Calculated properties

We ran HSEsol on Mg4RuIn8Sn3As16 (I-4m2) and found that its crystal density is 5.17 g/cm³ and its formation energy ΔEcp relative to the most competing phases is 102 meV atom⁻¹.

When AlCuMg30O32 (P4/mmm) is calculated with DFT (r2SCAN), the crystal density is 3.72 g/cm³, the formation energy ΔEcp relative to the most competing phases is 25 meV atom⁻¹ and the cohesion energy is 5.24 eV per atom.

We ran r2SCAN+rVV10 on In7AlP8 (F-43m) and found that its crystal density is 4.52 g/cm³, its formation energy ΔEcp relative to the most competing phases is 9 meV atom⁻¹ and its cohesion energy is 3.56 eV per atom.

When BiS2 (C2/m) is calculated with r2SCAN+rVV10, the crystal density is 6.29 g/cm³, the formation energy ΔEcp relative to the most competing phases is 11 meV atom⁻¹ and the cohesion energy is 3.27 eV per atom.

When Bi3O2S3 (I4/mmm) is calculated with r2SCAN+rVV10, the crystal density is 7.62 g/cm³, the formation energy ΔEcp relative to the most competing phases is 30 meV atom⁻¹ and the cohesion energy is 3.63 eV per atom.

When α-Al2O4Sr is calculated with DFT (r2SCAN), the crystal density is 3.56 g/cm³, the formation energy ΔEcp relative to the most competing phases is -7 meV atom⁻¹ and the cohesion energy is 6.23 eV per atom.

Measurements on K2MgF4 (I4/mmm) find a density of 2.88 g/cm³ (pycnometry). When K2MgF4 (I4/mmm) is calculated with DFT (r2SCAN), the crystal density is 2.88 g/cm³, the formation energy ΔEcp relative to the most competing phases is -3 meV atom⁻¹ and the cohesion energy is 4.39 eV per atom.

In experiments on CaSi2 (C12, R-3m), the density is 2.5 g/cm³. When AlB2-type CaSi2 is calculated with DFT (r2SCAN), the crystal density is 2.62 g/cm³, the formation energy ΔEcp relative to the most competing phases is 94 meV atom⁻¹, the cohesion energy is 4.14 eV per atom and the Fermi-level density of states is 0.51 per eV per atom.